DFT results

formula & method & remark & hopping barrier along the step's foot [eV] \\
\hline
single zirconium adatom at the B-type step edge, with its triangular microfacet, on iridium (111) & r²SCAN+rVV10 & this method missed its lab check on barriers & 0.570 \\